Computed values

When the Ruddlesden-Popper phase Ba<sub>3</sub>Zr<sub>2</sub>O<sub>7</sub> (stress-free, space group I4/mmm, the ideal Ruddlesden-Popper cell's axes a ≤ b, single domain at 0 K and fixed strain) is calculated with r²SCAN+rVV10 with PBEsol's Born charges and ε∞ (remark: functionals give different space groups), the static k-value in the a direction is 42.2, the static dielectric constant along b is 42.2 and the c-axis static dielectric constant is 23.8. We ran ωB97M-V/SMD//B3LYP-D4 on the aqueous Si(OH)<sub>3</sub>-OSi(OH)<sub>3</sub> + HF<sub>2</sub>⁻ reaction (Si–O cleavage, SiO<sub>2</sub> cluster model) (4 further explicit waters, etchant at 1 mol/L, associative path) (remark: this method missed its lab check) and found that its gas-phase electronic term ΔE‡_gas of the Gibbs energy of activation at 25 °C is -2.8 kJ mol⁻¹, its ΔΔG‡_solv (continuum model, 25 °C) is 35.8 kJ mol⁻¹, its zero-point energy contribution to the Gibbs free energy of activation at 25 °C is 5.4 kJ mol⁻¹, its ΔH‡_thermal (25 °C, excl. ZPE) is -3.3 kJ mol⁻¹ and its activation entropy term −TΔS‡ at 25 °C is 7.8 kJ mol⁻¹. When CH<sub>3</sub> on clean CoSi<sub>2</sub>(111) with a Si-Co-Si trilayer termination (coverage 0.91 per nm², intact) is calculated with r²SCAN+rVV10, the deformation energy of the surface is 0.13 eV, the ΔE<sub>def</sub> of the adsorbate is 0.32 eV, the interaction energy between the deformed adsorbate and the deformed surface is -2.84 eV, the dispersion component of the adsorption energy from the nonlocal correlation functional is -0.14 eV, the change in zero-point vibrational energy on adsorption is 0.17 eV and the highest harmonic vibrational frequency of the adsorbate is 3108 1/cm. We ran ωB97M-V//ωB97X-D3(BJ) on the reaction BO<sub>2</sub>(g) → BO(g) + O(g) (remark: not checked against measurements) and found that its dissociation energy at 0 K is 5.67 eV. We ran transition-state theory on HSE06-D3(BJ)//r²SCAN+rVV10 on GeH4 adsorbed on Si(110) at 1 ML H coverage (one H on every top-layer Si) (1.25 nm² cell) (remark: not checked against measurements) and found that its log10[k<sub>des</sub>,mol (s⁻¹)] at 150 °C is 12.3, its log10[k<sub>des</sub>,mol (s⁻¹)] at 250 °C is 12.6, its log10[k<sub>des</sub>,mol (s⁻¹)] at 350 °C is 12.7 and its log10[k<sub>des</sub>,mol (s⁻¹)] at 450 °C is 12.8. We ran spin-polarized r²SCAN+rVV10 on geometries relaxed without spin on a shorted capacitor of tetragonal (P4mm) BaTiO3 (001) between Ru-ended RuAl(001) electrodes (17 cation planes thick, ending in BaO, CsCl-type RuAl strained to fit the film, abrupt single-domain model) (remark: the same calculation in HSE06 missed its lab check; the electrode is strained by up to 5.9%; carriers spilled into the film in r2SCAN+rVV10, so barriers and fields reflect a pinned band edge, not the interface) and found that its φ<sub>Bn</sub> at the interface where P points from the electrode into the film is 0.01 eV, its electron barrier height for polarization directed toward the interface is -0.18 eV, its E<sub>F</sub> − E<sub>V</sub> at the interface that the polarisation points away from is 2.21 eV and its hole Schottky barrier height with polarization pointing toward the interface is 2.40 eV. We ran PBE0-D3(BJ)//ωB97X-D3(BJ) on gaseous Pd(hfac) (name: (hexafluoroacetylacetonato)palladium) (remark: not checked against measurements) and found that its VIE is 9.13 eV, its adiabatic ionization energy (AIE) is 8.69 eV, its E(neutral) − E(anion) with both at the neutral equilibrium geometry is 1.41 eV, its electron affinity (adiabatic) is 1.72 eV and its anion vertical detachment energy is 2.56 eV. When SiMe4 adsorbed on fluorinated monoclinic ZrO2(-111), with 18.0 F per nm² (coverage 0.75 per nm², intact) is calculated with rev-vdW-DF2//r²SCAN+rVV10 (remark: not checked against measurements; the surface is metastable, as it has a lower form), the ΔE<sub>ads</sub> (negative means binding) is -0.32 eV. When SiMe2(NMe2)2 adsorbed on bare Ru(0001) (coverage 0.99 per nm², intact) is calculated with r²SCAN+rVV10 (remark: this method missed its lab check), the ΔE<sub>ads</sub> (negative means binding) is -2.08 eV. We ran ωB97M-V//ωB97X-D3(BJ) on the gas-phase dissociative electron attachment e⁻ + ZrF(OH) → Zr(OH)⁻ + F (remark: not checked against measurements; a ground state's spin is unsure) and found that its thermochemical reaction threshold ΔE(0 K) is 6.14 eV. We ran PBEsol on HSE06 geometries on an O vacancy (charge 0; 5.5 Å into the amorphous HfO2 from the interface; nearest its centre are Hf at 2.0 Å, Hf at 2.1 Å and Hf at 2.2 Å) in a stack of amorphous SiO<sub>2</sub> capped with amorphous HfO<sub>2</sub> (remark: atoms' shifts narrowly missed their lab check; one small model of the interface) and found that its change in O 1s binding energy on introducing the defect (initial-state model, single atom, higher in value of 2 kinds of site 2.7 Å from the defect centre) is 0.07 eV, its defect-induced ΔE<sub>B</sub>(O 1s) (initial state, averaged over 2 atoms 2.9 Å from the defect center) is 0.05 eV, its initial-state O 1s XPS shift produced by the defect at a single atomic site 3.0 Å from its center is -0.02 eV, its initial-state O 1s XPS shift produced by the defect at a single atomic site 3.1 Å from its center is 0.01 eV, its initial-state O 1s XPS shift produced by the defect at a single atomic site 3.2 Å from its center is 0.03 eV and its defect-induced ΔE<sub>B</sub>(O 1s) (initial state, averaged over 2 atoms 3.5 Å from the defect center) is 0.01 eV. When the clean (100) surface of cubic TaN after uptake of 10.4 F atoms/nm² (0.77 nm² cell) is calculated with r²SCAN+rVV10 (remark: r2SCAN+rVV10's magnetism here may be an artefact; the slab may be too thin; the starting surface has a lower form), the work function Φ is 7.05 eV and the Δφ vs. the unmodified surface is 3.93 eV. When an O atom (bonded to 2 Ga and 1 Zn; 3.20 Å from the defect) at an O vacancy holding one H (charge -1; as H on metal; the missing O was bonded to 4 In; nearest metals In at 1.9 Å, In at 2.0 Å, In at 2.5 Å, In at 2.7 Å and Ga at 3.6 Å) in low-density non-crystalline InGaZnO<sub>4</sub> (mass density 5.53 g/cm³) is calculated with HSE06 on r²SCAN geometries (remark: such values missed their lab check; a learned potential made the glass; metals trap two of the electrons, and in HSE06 such forms are almost never as stable as charge +1; includes a lasting rearrangement of the glass), the electric quadrupole coupling constant C_Q of the O-17 nucleus is 4.93 MHz. When a freestanding (100)-oriented Hf<sub>0.5</sub>Zr<sub>0.5</sub>O<sub>2</sub> thin film 6 cation layers thick, cut from the ferroelectric orthorhombic Pca2_1 phase (polar axis c, Hf and Zr in alternate planes, 1×2 cell, bare, doped with 1 Si for Hf per 51 Å² cell, dopants in the second cation layer at the face with the lower vacuum level before doping) is calculated with LDA on r²SCAN+rVV10 geometries (remark: the same calculation in r2SCAN+rVV10 missed its lab check; the doped film is only metastable; includes the doped film's leaving its phase with the dopants in the middle), the dopant segregation energy referenced to the film's central layers (negative when segregation is favoured) is 0.130 eV per Si. We ran optB88-vdW//rev-vdW-DF2 on the BH<sub>2</sub>N(CH<sub>3</sub>)<sub>2</sub> adsorbate on W(110) (remark: the same calculation in rev-vdW-DF2 missed its lab check on binding energies) and found that its ΔG<sub>ads</sub> (harmonic approximation, 200 °C, 10 Pa) is -1.23 eV, its ΔG<sub>ads</sub> (harmonic approximation, 300 °C, 10 Pa) is -0.94 eV and its ΔG<sub>ads</sub> (harmonic approximation, 400 °C, 10 Pa) is -0.66 eV. We ran r2SCAN on a regular Ga-O bond near the interface of amorphous SiO2 on β-Ga2O3(010) (1.5 Å into the β-Ga2O3 from interface 1, total charge 0, reaction: Ga-O + H2 → Ga-H + H-O) (remark: one path at one site in one model; not checked against measurements) and found that its forward activation energy is 1.28 eV, its backward barrier is 0.72 eV and its reaction energy is 0.56 eV.